Relaxed structures from a DFT study of these cases:
- interstitial C in Ir (Fm-3m)
- interstitial C next to a vacancy of Ir in Ir (Fm-3m)

They can include metastable forms and reference structures, such as a clean host or a free molecule. Learned potentials proposed many of the starting structures, and made any amorphous part.

A periodic cell (1 C and 216 Ir atoms), relaxed in r2SCAN:
217
Lattice="0 11.5368 11.5368 11.5368 0 11.5368 11.5368 11.5368 0" pbc="T T T"
Ir 5.774 5.774 -0.001
Ir 7.691 7.691 0
Ir 9.608 9.608 -0.001
C 1.923 1.923 1.923
Ir 5.779 3.856 1.923
Ir 3.856 5.779 1.923
Ir 11.526 9.604 1.923
Ir 9.604 11.526 1.923
Ir 7.697 3.848 3.848
Ir 5.774 5.774 3.847
Ir 9.614 5.768 3.845
Ir 3.848 7.697 3.848
Ir 7.691 7.691 3.845
Ir 11.535 7.685 3.848
Ir 5.768 9.614 3.845
Ir 9.608 9.608 3.847
Ir 7.685 11.535 3.848
Ir 5.779 1.923 3.856
Ir 3.87 3.87 3.87
Ir 1.923 5.779 3.856
Ir 13.46 9.604 3.856
Ir 11.512 11.512 3.87
Ir 9.604 13.46 3.856
Ir 13.46 13.46 3.954
Ir 5.774 -0.001 5.774
Ir 3.856 1.923 5.779
Ir 5.774 3.847 5.774
Ir 9.614 3.845 5.768
Ir 1.923 3.856 5.779
Ir -0.001 5.774 5.774
Ir 3.847 5.774 5.774
Ir 7.693 5.769 5.769
Ir 11.537 5.768 5.768
Ir 5.769 7.693 5.769
Ir 9.613 7.69 5.769
Ir 3.845 9.614 5.768
Ir 7.69 9.613 5.769
Ir 11.536 9.608 5.774
Ir 15.384 9.608 5.774
Ir 5.768 11.537 5.768
Ir 9.608 11.536 5.774
Ir 13.46 11.526 5.779
Ir 11.526 13.46 5.779
Ir 9.608 15.384 5.774
Ir 7.691 0 7.691
Ir 3.848 3.848 7.697
Ir 7.691 3.845 7.691
Ir 11.535 3.848 7.685
Ir 5.769 5.769 7.693
Ir 9.613 5.769 7.69
Ir 0 7.691 7.691
Ir 3.845 7.691 7.691
Ir 7.691 7.691 7.691
Ir 11.537 7.691 7.691
Ir 15.382 7.691 7.691
Ir 5.769 9.613 7.69
Ir 9.613 9.613 7.693
Ir 13.46 9.615 7.692
Ir 17.306 9.613 7.693
Ir 3.848 11.535 7.685
Ir 7.691 11.537 7.691
Ir 11.535 11.535 7.697
Ir 15.385 11.535 7.697
Ir 9.615 13.46 7.692
Ir 13.46 13.46 7.698
Ir 17.304 13.46 7.692
Ir 7.691 15.382 7.691
Ir 11.535 15.385 7.697
Ir 9.613 17.306 7.693
Ir 13.46 17.304 7.692
Ir 9.608 -0.001 9.608
Ir 11.526 1.923 9.604
Ir 5.768 3.845 9.614
Ir 9.608 3.847 9.608
Ir 13.46 3.856 9.604
Ir 3.845 5.768 9.614
Ir 7.69 5.769 9.613
Ir 11.536 5.774 9.608
Ir 15.384 5.774 9.608
Ir 5.769 7.69 9.613
Ir 9.613 7.693 9.613
Ir 13.46 7.692 9.615
Ir 17.306 7.693 9.613
Ir -0.001 9.608 9.608
Ir 3.847 9.608 9.608
Ir 7.693 9.613 9.613
Ir 11.537 9.614 9.614
Ir 15.382 9.614 9.614
Ir 19.227 9.613 9.613
Ir 1.923 11.526 9.604
Ir 5.774 11.536 9.608
Ir 9.614 11.537 9.614
Ir 13.46 11.537 9.616
Ir 17.305 11.537 9.614
Ir 3.856 13.46 9.604
Ir 7.692 13.46 9.615
Ir 11.537 13.46 9.616
Ir 15.382 13.46 9.616
Ir 19.227 13.46 9.615
Ir 5.774 15.384 9.608
Ir 9.614 15.382 9.614
Ir 13.46 15.382 9.616
Ir 7.693 17.306 9.613
Ir 11.538 17.305 9.614
Ir 9.613 19.227 9.613
Ir 13.46 19.227 9.615
Ir 9.604 1.923 11.526
Ir 7.685 3.848 11.535
Ir 11.512 3.87 11.512
Ir 5.768 5.768 11.537
Ir 9.608 5.774 11.536
Ir 13.46 5.779 11.526
Ir 3.848 7.685 11.535
Ir 7.691 7.691 11.537
Ir 11.535 7.697 11.535
Ir 15.385 7.697 11.535
Ir 1.923 9.604 11.526
Ir 5.774 9.608 11.536
Ir 9.614 9.614 11.537
Ir 13.46 9.616 11.537
Ir 17.305 9.614 11.537
Ir 3.87 11.512 11.512
Ir 7.697 11.535 11.535
Ir 11.537 11.537 11.537
Ir 15.382 11.537 11.537
Ir 19.222 11.535 11.535
Ir 5.779 13.46 11.526
Ir 9.616 13.46 11.537
Ir 13.46 13.46 11.537
Ir 17.304 13.46 11.537
Ir 7.697 15.385 11.535
Ir 11.537 15.382 11.537
Ir 15.382 15.382 11.537
Ir 9.614 17.305 11.537
Ir 13.46 17.304 11.537
Ir 11.535 19.222 11.535
Ir 9.604 3.856 13.46
Ir 13.46 3.954 13.46
Ir 11.526 5.779 13.46
Ir 9.615 7.692 13.46
Ir 13.46 7.698 13.46
Ir 17.304 7.692 13.46
Ir 3.856 9.604 13.46
Ir 7.692 9.615 13.46
Ir 11.537 9.616 13.46
Ir 15.382 9.616 13.46
Ir 19.227 9.615 13.46
Ir 5.779 11.526 13.46
Ir 9.616 11.537 13.46
Ir 13.46 11.537 13.46
Ir 17.304 11.537 13.46
Ir 3.954 13.46 13.46
Ir 7.698 13.46 13.46
Ir 11.537 13.46 13.46
Ir 15.382 13.46 13.46
Ir 19.221 13.46 13.46
Ir 22.965 13.46 13.46
Ir 9.616 15.382 13.46
Ir 13.46 15.382 13.46
Ir 17.304 15.382 13.46
Ir 7.692 17.304 13.46
Ir 11.537 17.304 13.46
Ir 15.382 17.304 13.46
Ir 19.227 17.304 13.46
Ir 9.615 19.227 13.46
Ir 13.46 19.221 13.46
Ir 17.304 19.227 13.46
Ir 13.46 22.965 13.46
Ir 9.608 5.774 15.384
Ir 7.691 7.691 15.382
Ir 11.535 7.697 15.385
Ir 5.774 9.608 15.384
Ir 9.614 9.614 15.382
Ir 13.46 9.616 15.382
Ir 7.697 11.535 15.385
Ir 11.537 11.537 15.382
Ir 15.382 11.537 15.382
Ir 9.616 13.46 15.382
Ir 13.46 13.46 15.382
Ir 17.304 13.46 15.382
Ir 11.537 15.382 15.382
Ir 15.382 15.382 15.382
Ir 19.222 15.385 15.385
Ir 23.049 15.407 15.407
Ir 13.46 17.304 15.382
Ir 17.305 17.305 15.382
Ir 15.385 19.222 15.385
Ir 15.407 23.049 15.407
Ir 9.613 7.693 17.306
Ir 13.46 7.692 17.304
Ir 7.693 9.613 17.306
Ir 11.538 9.614 17.305
Ir 9.614 11.537 17.305
Ir 13.46 11.537 17.304
Ir 7.692 13.46 17.304
Ir 11.537 13.46 17.304
Ir 15.382 13.46 17.304
Ir 19.227 13.46 17.304
Ir 13.46 15.382 17.304
Ir 17.305 15.382 17.305
Ir 15.382 17.305 17.305
Ir 19.227 17.306 17.306
Ir 13.46 19.227 17.304
Ir 17.306 19.227 17.306
Ir 9.613 9.613 19.227
Ir 13.46 9.615 19.227
Ir 11.535 11.535 19.222
Ir 9.615 13.46 19.227
Ir 13.46 13.46 19.221
Ir 17.304 13.46 19.227
Ir 15.385 15.385 19.222
Ir 13.46 17.304 19.227
Ir 17.306 17.306 19.227
Ir 19.228 19.228 19.228
Ir 13.46 13.46 22.965
Ir 15.407 15.407 23.049
Ir 23.049 23.049 23.049

A periodic cell (1 C and 215 Ir atoms), relaxed in r2SCAN:
216
Lattice="0 11.5368 11.5368 11.5368 0 11.5368 11.5368 11.5368 0" pbc="T T T"
Ir 3.844 1.922 1.923
Ir 1.947 3.865 1.947
Ir 3.85 5.772 1.924
Ir 7.692 5.767 1.924
Ir 5.767 7.69 1.926
Ir 9.614 7.694 1.923
Ir 7.692 9.608 1.924
Ir 9.611 11.503 1.926
Ir 11.537 13.416 1.992
Ir 1.923 1.922 3.844
Ir 3.848 3.841 3.848
Ir 7.69 3.844 3.846
Ir 5.769 5.767 3.847
Ir 9.613 5.767 3.845
Ir 3.847 7.692 3.847
Ir 7.694 7.692 3.843
Ir 5.766 9.612 3.848
Ir 9.613 9.608 3.844
Ir 11.537 11.513 3.831
Ir 9.614 13.459 3.844
Ir 3.85 -0.002 3.85
Ir 1.924 5.772 3.85
Ir 7.686 11.535 3.85
Ir 5.768 0.002 5.768
Ir 5.768 3.844 5.768
Ir 3.847 5.767 5.769
Ir 7.69 5.767 5.767
Ir 1.926 7.69 5.767
Ir 5.768 7.689 5.768
Ir 9.611 7.69 5.77
Ir 3.848 9.612 5.766
Ir 7.689 9.612 5.771
Ir 11.537 9.613 5.765
Ir 15.385 9.612 5.771
Ir 5.768 11.539 5.768
Ir 9.613 11.533 5.769
Ir 13.46 11.533 5.769
Ir 7.694 13.459 5.769
Ir 11.537 13.458 5.77
Ir 15.379 13.459 5.769
Ir 9.612 15.383 5.774
Ir 13.461 15.383 5.774
Ir 11.537 17.311 5.777
Ir 7.686 -0.002 7.686
Ir 9.614 1.922 7.693
Ir 3.846 3.844 7.69
Ir 7.688 3.841 7.688
Ir 11.537 3.86 7.68
Ir 1.924 5.767 7.692
Ir 5.767 5.767 7.69
Ir 9.613 5.772 7.687
Ir 13.461 5.772 7.687
Ir 3.843 7.692 7.694
Ir 7.69 7.692 7.69
Ir 11.537 7.692 7.694
Ir 1.924 9.608 7.692
Ir 5.771 9.612 7.689
Ir 9.615 9.614 7.691
Ir 13.459 9.614 7.691
Ir 17.303 9.612 7.689
Ir 3.85 11.535 7.686
Ir 7.692 11.538 7.692
Ir 11.537 11.537 7.691
Ir 15.381 11.538 7.692
Ir 5.769 13.459 7.694
Ir 9.615 13.459 7.691
Ir 13.459 13.459 7.691
Ir 17.305 13.459 7.694
Ir 7.69 15.381 7.69
Ir 11.537 15.381 7.693
Ir 9.613 17.303 7.692
Ir 11.537 19.228 7.694
Ir 7.693 1.922 9.614
Ir 9.59 3.865 9.59
Ir 3.845 5.767 9.613
Ir 7.687 5.772 9.613
Ir 11.537 5.767 9.608
Ir 15.387 5.772 9.613
Ir 1.923 7.694 9.614
Ir 5.77 7.69 9.611
Ir 9.613 7.695 9.613
Ir 13.461 7.695 9.613
Ir 3.844 9.608 9.613
Ir 7.691 9.614 9.615
Ir 11.537 9.614 9.614
Ir 15.383 9.614 9.615
Ir 1.926 11.503 9.611
Ir 5.769 11.533 9.613
Ir 9.614 11.536 9.614
Ir 13.46 11.536 9.614
Ir 17.304 11.533 9.613
Ir 3.844 13.459 9.614
Ir 7.691 13.459 9.615
Ir 11.537 13.459 9.614
Ir 15.382 13.459 9.615
Ir 5.774 15.383 9.612
Ir 9.615 15.383 9.615
Ir 13.459 15.383 9.615
Ir 17.3 15.383 9.612
Ir 7.692 17.303 9.613
Ir 11.537 17.309 9.615
Ir 11.537 21.174 9.644
C 11.537 1.853 11.537
Ir 7.68 3.86 11.537
Ir 11.537 3.908 11.537
Ir 15.394 3.86 11.537
Ir 9.608 5.767 11.537
Ir 13.465 5.767 11.537
Ir 7.694 7.692 11.537
Ir 11.537 7.694 11.537
Ir 15.379 7.692 11.537
Ir 5.765 9.613 11.537
Ir 9.614 9.614 11.537
Ir 13.46 9.614 11.537
Ir 17.308 9.613 11.537
Ir 3.831 11.513 11.537
Ir 7.691 11.537 11.537
Ir 11.537 11.537 11.537
Ir 15.383 11.537 11.537
Ir 19.242 11.513 11.537
Ir 1.992 13.416 11.537
Ir 21.081 13.416 11.537
Ir 5.77 13.458 11.537
Ir 9.614 13.459 11.537
Ir 13.459 13.459 11.537
Ir 17.304 13.458 11.537
Ir 7.693 15.381 11.537
Ir 11.537 15.383 11.537
Ir 15.38 15.381 11.537
Ir 5.777 17.311 11.537
Ir 9.615 17.309 11.537
Ir 13.458 17.309 11.537
Ir 17.297 17.311 11.537
Ir 7.694 19.228 11.537
Ir 15.38 19.228 11.537
Ir 11.537 19.253 11.537
Ir 9.644 21.174 11.537
Ir 13.429 21.174 11.537
Ir 11.537 21.174 13.429
Ir 7.687 5.772 13.461
Ir 11.537 5.767 13.465
Ir 9.613 7.695 13.461
Ir 13.461 7.695 13.461
Ir 7.691 9.614 13.459
Ir 11.537 9.614 13.46
Ir 15.383 9.614 13.459
Ir 5.769 11.533 13.46
Ir 9.614 11.536 13.46
Ir 13.46 11.536 13.46
Ir 17.304 11.533 13.46
Ir 7.691 13.459 13.459
Ir 11.537 13.459 13.459
Ir 15.382 13.459 13.459
Ir 19.229 13.459 13.46
Ir 5.774 15.383 13.461
Ir 9.615 15.383 13.459
Ir 13.459 15.383 13.459
Ir 17.3 15.383 13.461
Ir 21.127 15.402 13.484
Ir 11.537 17.309 13.458
Ir 15.382 17.303 13.461
Ir 13.46 19.231 13.46
Ir 17.307 19.226 13.463
Ir 15.381 21.145 13.461
Ir 13.463 23.04 13.463
Ir 11.537 3.86 15.394
Ir 9.613 5.772 15.387
Ir 11.537 7.692 15.379
Ir 5.771 9.612 15.385
Ir 9.615 9.614 15.383
Ir 13.459 9.614 15.383
Ir 7.692 11.538 15.381
Ir 11.537 11.537 15.383
Ir 15.381 11.538 15.381
Ir 5.769 13.459 15.379
Ir 9.615 13.459 15.382
Ir 13.459 13.459 15.382
Ir 17.305 13.459 15.379
Ir 11.537 15.381 15.38
Ir 15.383 15.381 15.383
Ir 19.225 15.378 15.385
Ir 13.461 17.303 15.382
Ir 17.304 17.304 15.384
Ir 11.537 19.228 15.38
Ir 15.38 19.229 15.38
Ir 19.227 19.228 15.384
Ir 13.461 21.145 15.381
Ir 7.689 9.612 17.303
Ir 11.537 9.613 17.308
Ir 9.613 11.533 17.304
Ir 13.46 11.533 17.304
Ir 7.694 13.459 17.305
Ir 11.537 13.458 17.304
Ir 15.379 13.459 17.305
Ir 9.612 15.383 17.3
Ir 13.461 15.383 17.3
Ir 17.305 15.38 17.305
Ir 11.537 17.311 17.297
Ir 15.384 17.304 17.304
Ir 19.227 17.304 17.306
Ir 13.463 19.226 17.307
Ir 17.305 19.226 17.305
Ir 21.148 19.226 17.304
Ir 11.537 11.513 19.242
Ir 13.46 13.459 19.229
Ir 15.385 15.378 19.225
Ir 17.306 17.304 19.227
Ir 15.384 19.228 19.227
Ir 19.231 19.229 19.231
Ir 21.15 21.145 19.229
Ir 11.537 13.416 21.081
Ir 13.484 15.402 21.127
Ir 17.304 19.226 21.148
Ir 19.229 21.145 21.15
Ir 21.147 23.04 21.147
Ir 21.151 19.231 21.151
